First-principles data

Q: What does DFT-PBEsol give for the Lu_Hf defect (next to 4 S, 1 Se and 1 Te) in Hf5S6Se2Te2 (space group Cm) (1 in 10)?
A: The calculated energy separation between the highest filled and lowest empty states is 0.000 eV.

Q: What does EV93 give for the (11-20) surface of KNaHg2Br6 (space group R-3) (7.1 Å film)?
A: The conduction band minimum below the vacuum level is 3.6 eV.

Task: estimate the SevenNet-0 (machine-learned potential) result for YbPd5 (space group P6/mmm).
Answer: arithmetic mean of the Voigt and Reuss shear moduli 42.08 GPa, polycrystalline Young's modulus (Hill) 113.3 GPa, C11 168.3 GPa, C12 90.86 GPa, C13 90.11 GPa and C33 242.6 GPa

Q: What does vdW-DF2 give for the Ge_S defect in 2H-tantalum disulphide (1 in 16)?
A: The DOS within ~0.4 eV of E_F is 0.653 states/eV per atom.

Q: What does SevenNet-l3i5+D3(BJ) (machine-learned potential) give for CsTlF2 (space group C2/m)?
A: The formation enthalpy is -2.3 eV atom⁻¹.

Task: estimate the PET-MAD-S 1.6 (machine-learned potential) result for Pb2CdSe3 (space group Immm).
Answer: bulk modulus B_0 52 GPa

Task: estimate the DFT-r2SCAN result for Pb2Ti4O9Cl2 (space group C2/m).
Answer: average nearest-neighbor distance around Cl (CN = 4) 2.989 Å

Task: estimate the DFT (LDA) result for the neutral v_Al defect (4-fold site) in Al2NP (space group R3m) (52-atom cell) (remark: doubtful).
Answer: net spin magnetization integrated over the cell 0.331 Bohr magnetons and largest on-site spin moment 0.138 Bohr magnetons

Task: estimate the DFT (LDA) result for the (010) surface of ordered Zr0.4Ti0.6N (space group Immm) (4.4 Å film) (remark: doubtful).
Answer: DOS within ~0.2 eV of E_F 0.494 states/eV per atom

Q: What does DFT-PBEsol give for the (100) surface of FeCoPtNi (space group I-4m2) (3.7 Å film)?
A: The surface formation energy is 2.6 J/m².

Task: estimate the DFT-PBEsol result for the (001) surface of PdIn (space group P2_13) (7.8 Å film).
Answer: surface formation energy 1.1 J/m²

Q: What does DFT-r2SCAN give for NbNiAl2 (space group P4/mmm)?
A: The a-axis lattice constant is 2.858 Å and the unit-cell edge length c is 6.926 Å.

Task: estimate the DFT-PBEsol result for the (010) surface of SrRhBi (space group P2_1/m) (6.8 Å film).
Answer: work function Φ 3.4 eV

Task: estimate the DFT (LDA) result for Y2CuSe (space group R-3m).
Answer: DOS within ~0.4 eV of E_F 0.747 states/eV per atom

Task: estimate the MACE-MPA-0 (machine-learned potential) result for the (110) surface of Sc2Hf2N3 (space group C2/m) (9.1 Å film).
Answer: surface formation energy 2.0 J/m²

Task: estimate the HSE06+D3(BJ) result for InGaTe3 (space group Cmc2_1) (remark: doubtful).
Answer: extinction coefficient at 193 nm 2.424